Calculated properties

formula  symmetry  system  functional  remark  result
GaN  P63mc  As on Ga's site at the inversion domain boundary of the type IDB* on (10-10), charge 0  HSE06 on r2SCAN geometries  not checked against measurements  E_seg at the site nearest the fault plane, negative for binding -0.335 eV
electron-attachment-induced fragmentation of vapor-phase OsBr2 into OsBr⁻ and neutral Br  -  -  r2SCAN-D4//ωB97X-D3(BJ)  not checked against measurements; includes a large, rough spin-orbit shift  E_th (thermochemical, 0 K) 1.59 eV
gaseous Zr(OMe)4(CO)⁻  -  doublet, anion of: carbonyltetramethoxozirconium  ωB97X-D3(BJ)  -  energy of zero-point vibrations 4.651 eV
gas-phase dissociation Sn(tBu) → Sn + tBu  -  -  r2SCAN-D4//ωB97X-D3(BJ)  not checked against measurements; an atom's spin-orbit lowering may be too small  bond dissociation energy at 0 K 1.56 eV
transition state in the aqueous cleavage of the In-O bond of In(OH)2(H2O)-OIn(OH)2(H2O) (a cluster model of In2O3) by acid hydrolysis with H3O⁺  -  3 further explicit waters, etchant at 1 mol/L, hydrolysis; at this point: In-O breaks  B3LYP-D4/C-PCM  -  r(In–O_leaving) 2.979 Å; absolute value of the imaginary frequency 113 cm⁻¹
Ca-Zr co-doped wurtzite GaN with 8.33% Ca and 8.33% Zr on the cation sites  -  (0001) layer biaxially strained by +2%, one Ga40Ca4Zr4N48 quasirandom cell, no configurational averaging  PBEsol  not checked against measurements  ε_⊥(0) relative to c at fixed strain 11.89; static k value along c at fixed strain 14.12
amorphous In-Ga-Zn-O (In:Ga:Zn = 3:1:1)  -  O atom (bonded to 3 In and 1 Zn; 2.48 Å from the defect) at interstitial H (charge -1; as H on metal; nearest metals In at 1.9 Å, In at 2.0 Å, In at 2.7 Å, Zn at 2.9 Å and In at 3.2 Å)  HSE06 on r2SCAN geometries  such values missed their lab check; a learned potential made the glass; usually not the lowest form at this charge; includes a lasting rearrangement of the glass; the sign means little, as η is near 1  ¹⁷O quadrupolar coupling constant C_Q -2.67 MHz
cation-codoped polar orthorhombic HfO2 containing Al (12.5% of cation sites) and Nb (12.5% of cation sites)  -  fully relaxed (zero stress), one Hf24Al4Nb4O64 SQS realization, single ferroelectric domain, Voigt axes 1 ∥ long lattice vector and 3 ∥ P counted from fluorite  r2SCAN+rVV10  not checked against measurements  second-order elastic constant C11 217 GPa; second-order elastic constant C22 373 GPa; second-order elastic constant C33 356 GPa; second-order elastic constant C23 116 GPa; second-order elastic constant C13 36 GPa; second-order elastic constant C12 85 GPa
InGaZnO4 quenched into the amorphous state at 3 K ps⁻¹  -  In atom (bonded to 5 O; to 4 O without the defect; 2.59 Å from the defect) at interstitial H (charge -1; as a hydroxyl; nearest metals Ga at 2.4 Å, In at 2.5 Å, Zn at 2.6 Å, In at 2.6 Å and Ga at 3.5 Å)  r²SCAN  such values missed their lab check, which had only other elements; a learned potential made the glass; metals trap two of the electrons, and in HSE06 such forms are almost never as stable as charge +1; includes a lasting rearrangement of the glass  ¹¹⁵In quadrupolar coupling constant C_Q -269 MHz; quadrupolar asymmetry parameter η_Q 0.66
Co(0001) + adatom  -  reaction Co(CH3COO)* → Co(CH3COO)(g) at the added Co atom (originally bonded to 3 Co), lateral cell area of 1.31 nm²  RPBE//r2SCAN+rVV10  not checked against measurements; its electronic state is in doubt  E_des of the etch product 3.03 eV
W (110), bare  -  bis(ethylcyclopentadienyl)ruthenium adsorbed on a full inhibitor layer of (dimethylamino)trimethylsilane (bound by SiMe3(NMe2) → SiC5H14N* + ½ H2; 2.0 per nm²), lateral cell area: 1.48 nm²  transition-state theory on rev-vdW-DF2//r2SCAN+rVV10  not checked against measurements; with estimated vibrations  log10 k_des (k_des in s⁻¹) for desorption of the intact molecule at 150 °C 12.6
tetragonal pentamolybdenum trisilicide  I4/mcm, No. 140  r²SCAN geometry  PBEsol + Boltzmann transport with a constant mean free path  the same calculation in r2SCAN missed its lab check  1/(e·abs(mean R_H)) at 295 K 2.99 ×10²² cm⁻³; Hall mobility per nanometre of carrier mean free path (T = 295 K) 1.33 cm²/Vs